First-principles data

1. CdSe (P63mc), interstitial Na at the I2 stacking fault on (0001), charge +1, relative to its lowest site in the bulk on the polar fault's lower-energy side: r2SCAN (VASP) (remark: not checked against measurements; uncertain by about 0.01 eV from the potential step across the fault) site energy (12.3 Å from the fault's middle towards the cation face, beside 6 Se and 3 Cd) 0.052 eV
2. Cu (Fm-3m, #225), foreign Sb atom on the (111) crystal face, unreconstructed, with the A step (close-packed, with a square microfacet), on the vicinal (557) surface with terraces 12.4 Å wide, one Sb per 7.6 Å of step, relative to Sb in place of a top-layer Cu atom in the terrace's middle: GGA-PBEsol (remark: not checked against measurements) site energy (in place of a step-edge Cu atom) -0.40 eV, site energy (in place of a top-layer Cu atom at the step's foot) 0.43 eV, site energy (attached to the step as an adatom, with the extra Cu atom at the bulk's energy) -0.21 eV, site energy (as an adatom on the terrace, with the extra Cu atom at the bulk's energy) 0.64 eV